Calculated properties

We ran r2SCAN+rVV10 on the etch step HBr(g) → Br (held as an anion, near the surface but with no covalent bond to it) + H (on 1 OH) (HBr splitting its H-Br bond, starting over Al and O) on amorphous Al2O3 surface with an OH density of 7.2 nm⁻² (A = 1.11 nm² per surface cell) (remark: not checked against measurements; no saddle was found; one patch of a glass that a learned potential made; the barrier from the intact adsorbed state is unknown; the surface is metastable, as it has a lower form) and found that its transition-state energy relative to the initial state of the path is 0.00 eV.
When the etch step (*Si)2(*SiH)SiF + HF(g) + H2O(g) → (*Si)(*SiH)SiF2 + *SiH + H2O(g) (HF breaking the Si-Si back bond, with H2O as the proton's relay) on Si(100)-(2×1), with one H on each dimer atom (1.18 nm² cell) is calculated with ωB97M-V//r2SCAN+rVV10 with a CCSD(T) cluster correction (remark: r2SCAN+rVV10 missed its lab check on barriers; a higher saddle may lie on the way; the saddle covers only a later part of the step), the reaction barrier with respect to the adsorbed reactant is 1.55 eV and the TS energy relative to separated reactants is 0.76 eV.
When the reaction N-H* + SiH2(NEt2)2 → N-SiH2(NEt2)* + HNEt2 (first ligand exchange) on (0001) surface of β-Si3N4 covered by 6.0 NH2 and 6.0 NH per nm² (lateral cell area of 1.50 nm²) is calculated with HSE06-D3(BJ)//r2SCAN+rVV10 (remark: r2SCAN+rVV10 missed its lab check on barriers), the activation energy with respect to the adsorbed reactant is 1.16 eV, the transition state energy with respect to the isolated reactants is 0.44 eV, the reverse barrier from the adsorbed products is 1.38 eV and the max(Ej − Ei) over all states i and later states j of the reaction path, including the desorbed state is 1.16 eV.
We ran HSE06-D3(BJ)//r2SCAN+rVV10 on the reaction SiH3* → SiH2* + H* (decomposition of an adsorbed fragment; the group's H moves to a surface Si atom that is three or more bonds from its site, and its Si atom bonds to a surface Si atom that is two bonds from its site) at the two atoms of one dimer (Si-SiH3 and Si-H) on otherwise adsorbate-free Si(001) 2×1 surface with one P atom in the subsurface directly under the adsorption site (lateral cell area of 2.36 nm²) (remark: r2SCAN+rVV10 missed its lab check on barriers; a bare dimer is flat rather than buckled in some state; a lower path may exist; its electronic state is in doubt) and found that its activation energy is 0.99 eV and its ΔE‡_rev is 1.83 eV.
We ran HSE06-D3(BJ)//r2SCAN+rVV10 on the reaction Cl* + H* → HCl(g) (recombinative desorption) at two neighbouring rebonded atoms at a step's foot (Si-Cl and Ge-H) on rebonded SB-stepped Si(001)-2×1 surface (otherwise bare) (lateral cell area of 4.73 nm²) (remark: r2SCAN+rVV10 missed its lab check on barriers; a structure isn't fully relaxed; no saddle was found; the steps were kept buckled, though a level form with spins is lower in some methods) and found that its activation energy is 2.57 eV.
We ran RPBE//r2SCAN+rVV10 on the reaction SiH2Cl* → SiHCl* + H* (decomposition of an adsorbed fragment; the group's H moves to a surface Ge atom that is bonded to its site, and its Si atom bonds to a surface Ge atom that is bonded to its site) at neighbouring atoms of two dimers in one row (Ge-SiH2Cl and Ge-Cl) on otherwise bare Ge(001)-(2×1) (lateral cell area of 2.56 nm²) (remark: r2SCAN+rVV10 missed its lab check on barriers; a state with two lone dangling bonds may have a lower, spin-polarized form) and found that its E_act, measured from the start of the reaction coordinate is 0.78 eV and its ΔE‡_rev is 0.22 eV.
We ran rev-vdW-DF2//r2SCAN+rVV10 on the reaction O-H* + PH3 → O-PH2* + H2 on amorphous SiO2 with 4.1 OH per nm² (1.45 nm² cell) (remark: r2SCAN+rVV10 missed its lab check on barriers; one patch of a glass that a learned potential made; the slab has a lower form) and found that its energy barrier with respect to the adsorbed state is 2.85 eV and its TS energy relative to separated reactants is 2.38 eV.
When the reaction N-H* + SiMe3(NMe2) → N-SiMe3* + HNMe2 (first ligand exchange) on aminated monoclinic HfO2(001), with 3.8 bridging NH2 and 3.8 bridging OH per nm² (lateral cell area of 1.06 nm²) is calculated with RPBE//r2SCAN+rVV10 (remark: r2SCAN+rVV10 missed its lab check on barriers), the activation energy with respect to the adsorbed reactant is 1.95 eV, the transition state energy with respect to the isolated reactants is 2.32 eV, the reverse barrier from the adsorbed products is 1.69 eV and the max(Ej − Ei) over all states i and later states j of the reaction path, including the desorbed state is 2.32 eV.
We ran RPBE//r2SCAN+rVV10 on the etch step (*C)2SiF2 + HF(g) + H2O(g) → (*C)SiF3 + *CH + H2O(g) (HF breaking the Si-C back bond, with H2O as the proton's relay; once the site has reacted with 1 HF) on 4H-SiC(0001), with one H on each top Si atom (0.98 nm² cell) (remark: r2SCAN+rVV10 missed its lab check on barriers; on the hexagonally stacked one of this polytype's two terraces) and found that its reaction barrier measured from the adsorbed initial state is 3.02 eV and its barrier height relative to the separated reactants is 2.69 eV.
When the reaction O-H* + Mo(NMe2)4 → O-Mo(NMe2)3* + HNMe2 (Mo(NMe2)4 = tetrakis(dimethylamido)molybdenum) on TiN(111) covered by a complete O layer continuing the N sublattice, with H on one third of the O atoms (slab cell with a surface area of 0.93 nm²) is calculated with r2SCAN+rVV10 (remark: this method missed its lab check on barriers; a lower, reacted state exists; from a constrained structure, not a true saddle), the energy barrier with respect to the adsorbed state is 0.08 eV.
When the reaction O-H* + Ru(EtCp)(NC4H4) → O-Ru(EtCp)* + pyrrole (Ru(EtCp)(NC4H4) = (ethylcyclopentadienyl)(pyrrolyl)ruthenium) on Cu2O(100) with 5.6 bridging OH/nm² (model of native copper oxide) (slab cell with a surface area of 1.43 nm²) is calculated with rev-vdW-DF2//r2SCAN+rVV10 (remark: r2SCAN+rVV10 missed its lab check on barriers; a higher saddle may lie on the way), the energy barrier with respect to the adsorbed state is 1.37 eV and the TS energy relative to separated reactants is 0.41 eV.
We ran rev-vdW-DF2//r2SCAN+rVV10 on the reaction SiH2Cl2(g) → SiH2Cl* + Cl* (dissociative adsorption; SiH2Cl goes to the Si atom and Cl to the Ga atom) at the two atoms of one dimer (bare Si and bare Ga) on otherwise H-covered Si(001)-2×1 (2.36 nm² cell) (remark: r2SCAN+rVV10 missed its lab check on barriers) and found that its activation energy with respect to the adsorbed reactant is 0.38 eV, its transition state energy with respect to the isolated reactants is -0.05 eV, its ΔE‡_rev is 1.05 eV and its overall energy barrier (largest rise from any state to a later one) is 0.38 eV.